DFT results

Compound, Case, Functional, Remark, Result
"model SiOCH: methylated a-SiO₂, 2.8 Si-CH₃ nm⁻², 1.4 OH nm⁻²", "reaction O-H* + BuCN → O-(BuCN·H)* (BuCN = pentanenitrile), 1.45 nm² supercell", ωB97M-V//r²SCAN+rVV10 with a CCSD(T) cluster correction, r2SCAN+rVV10 missed its lab check on barriers; one patch of a glass that a learned potential made; the slab may have a lower form, transition-state energy (relative to the separated reactants) 1.53 eV
clean Ru(0001) surface, "reaction Ta(NMe2)5 → C10H29N5Ta* + H* (by C-H scission; Ta(NMe2)5 = pentakis(dimethylamido)tantalum) at a full inhibitor layer of bis(dimethylamino)dimethylsilane (bound by SiMe2(NMe2)2 → SiC6H17N2* + ½ H2; 1.9 per nm²), 1.57 nm² supercell", rev-vdW-DF2//r²SCAN+rVV10, "not checked against measurements; an unconfirmed saddle; the inhibitors move aside, over an unknown barrier", "transition-state energy (relative to the separated reactants) 1.26 eV; activation barrier (from the adsorbed state) 1.87 eV; shift of the transition-state energy by the inhibitor (inhibited less uninhibited surface, each at its best site) 2.72 eV"
amorphous Al₂O₃ with 7.2 OH/nm², "reaction [C6H5N]H* + HfCl4 → [C6H5N]HfCl3* + HCl at a full inhibitor layer of aniline (bound by aniline + OH* → C6H6N* + H2O; 4.5 per nm²), less one molecule per cell,, 1.11 nm² supercell", rev-vdW-DF2//r²SCAN+rVV10, not checked against measurements; one patch of a glass that a learned potential made; the slab has a lower form, transition-state energy (relative to the separated reactants) 0.54 eV; activation barrier (from the adsorbed state) 1.64 eV; reaction energy (from the separated reactants to the adsorbed products) 0.23 eV; reaction energy (from the separated reactants to the separated products) -0.21 eV
clean W(110) surface, "reaction HfCp(NMe2)3 → Hf(C5H5)(NMe2)2* + NMe2* (HfCp(NMe2)3 = (cyclopentadienyl)tris(dimethylamido)hafnium) at a full inhibitor layer of bis(dimethylamino)dimethylsilane (bound by SiMe2(NMe2)2 → SiC4H12N* + C2H6N*; 1.3 per nm²), 1.48 nm² supercell", rev-vdW-DF2//r²SCAN+rVV10, "not checked against measurements; an unconfirmed saddle; the inhibitors move aside, over an unknown barrier", "transition-state energy (relative to the separated reactants) 2.33 eV; activation barrier (from the adsorbed state) 2.95 eV; shift of the transition-state energy by the inhibitor (inhibited less uninhibited surface, each at its best site) 4.71 eV"
"NH₂/NH-terminated amorphous Si₃N₄ (4.3 NH₂/nm², 4.3 NH/nm²)", "reaction Ru(C6H6)(chd) → Ru(C6H6)* + chd (Ru(C6H6)(chd) = (benzene)(1,3-cyclohexadiene)ruthenium) at a full inhibitor layer of acetic acid (bound by AcOH + NH2* → C2H3O2* + NH3; 4.3 per nm²), less one molecule per cell,, 1.16 nm² supercell", HSE06-D3(BJ)//r²SCAN+rVV10, "not checked against measurements; from a constrained structure, not a true saddle; its edge-sharing tetrahedra may be unusually reactive; one patch of a glass that a learned potential made; the constraint may raise the top; the slab has a lower form", "transition-state energy (relative to the separated reactants) 2.68 eV; activation barrier (from the adsorbed state) 3.53 eV; shift of the transition-state energy by the inhibitor (inhibited less uninhibited surface, each at its best site) 1.01 eV"